Simulation summary

compound  space group  functional  bulk modulus [GPa]
Y3O4  No. 164  r2SCAN+rVV10  75
Al2NiLi  No. 123  r²SCAN  86
InNi2Sc2  No. 141  r²SCAN  100
Al3YS6  No. 130  r²SCAN  37
K2Ge2O3  No. 199  r²SCAN  35
HgAg3Pd4  No. 12  r²SCAN  138
AlGa3Ag4Te8  No. 81  r2SCAN+rVV10  49
CrOF  No. 147  r2SCAN+U+rVV10  68
EuSiN2  No. 14  r²SCAN  112
Ti8CN7  Fm-3m  r²SCAN  293
Hf2Sb  No. 139  PBEsol  125
GeAs  P63/mmc  r²SCAN  27
La4O5Te  No. 164  r²SCAN  104
TiVO5H  No. 9  r2SCAN+U+rVV10  49
Ga2Rh3Nb  No. 123  r²SCAN  226
TiB31CN31  No. 160  r²SCAN  374